Calculations on NbTa₂TiC₄ in P4/mmm with r2SCAN meta-GGA (remark: doubtful) yield a DOS near E_F (about ±0.2 eV) of 0.331 states/eV per atom. Calculations on Cu₃LaB in Pm3̄m with r2SCAN meta-GGA yield a DOS near E_F (about ±0.2 eV) of 0.548 states/eV per atom. Calculations on Au3BiSe4 in C2/m with DFT (PBEsol) yield a DOS near E_F (about ±0.2 eV) of 0.286 states/eV per atom. With optB88-vdW, we obtain for YAg in Cmcm a DOS near E_F (about ±0.2 eV) of 0.922 states/eV per atom and a mean carrier speed at the Fermi energy of 2.910 10⁵ m/s.